{"formula": "orthorhombic WRu2Ir intermetallic", "sg": "Amm2", "xc": "r2SCAN", "EFG V_zz (Ir) [×10²¹ V/m²]": -9.87, "asymmetry parameter η of the Ir EFG tensor": 0.18, "absolute value of eQV_zz/h at the iridium nucleus [MHz]": 195, "highest ν_NQR(Ir) [MHz]": 97.9}
{"formula": "rhombohedral PuNCl", "sg": "R-3m", "xc": "r2SCAN+rVV10", "EFG V_zz (N) [×10²¹ V/m²]": -0.74, "asymmetry parameter η of the N EFG tensor": 0.28, "absolute value of eQV_zz/h at the nitrogen nucleus [MHz]": 0.366, "highest ν_NQR(N) [MHz]": 0.300, "EFG V_zz (Cl) [×10²¹ V/m²]": 2.49, "asymmetry parameter η of the Cl EFG tensor": 0.25}
{"formula": "orthorhombic Na2LiHgCl5 (sodium lithium mercury chloride)", "sg": "Cmc21", "xc": "r2SCAN+rVV10", "EFG V_zz (Hg) [×10²¹ V/m²]": -10.6, "asymmetry parameter η of the Hg EFG tensor": 0.24}
{"formula": "triclinic CuMnIrO6 (copper manganese iridium oxide)", "sg": "P-1", "xc": "r2SCAN+U", "EFG V_zz (Ir) [×10²¹ V/m²]": 9.61, "asymmetry parameter η of the Ir EFG tensor": 0.53}
{"formula": "rhombohedral Sc2Co3Ir intermetallic", "sg": "R-3m", "xc": "r2SCAN", "EFG V_zz (Ir) [×10²¹ V/m²]": -29.9, "asymmetry parameter η of the Ir EFG tensor": 0.00, "absolute value of eQV_zz/h at the iridium nucleus [MHz]": 589, "highest ν_NQR(Ir) [MHz]": 295}
{"formula": "monoclinic Sr2IrTaO6 (strontium iridium tantalum oxide)", "sg": "C2/m", "xc": "r2SCAN", "EFG V_zz (Ir) [×10²¹ V/m²]": -0.67, "asymmetry parameter η of the Ir EFG tensor": 0.10}
{"formula": "LiAuI3", "sg": "P-1", "xc": "r2SCAN+rVV10", "EFG V_zz (Au) [×10²¹ V/m²]": -32.3, "asymmetry parameter η of the Au EFG tensor": 0.07}
{"formula": "orthorhombic Ti11Ir4Zn9 intermetallic", "sg": "Cmmm", "xc": "r2SCAN", "EFG V_zz (Ir) [×10²¹ V/m²]": -19.5, "asymmetry parameter η of the Ir EFG tensor": 0.43, "absolute value of eQV_zz/h at the iridium nucleus [MHz]": 385, "highest ν_NQR(Ir) [MHz]": 198}